Q: What does r²SCAN+rVV10 give for W vacancy in freestanding monolayer 2H-WS₂ (remark: such values missed their lab check)?
A: The (-2/-1) CTL above the VBM is 2.12 eV, the (-2/-1) CTL below the CBM is -0.15 eV and the Fermi-level position of the -1/-2 charge-state transition, with the vacuum level as zero is -3.83 eV.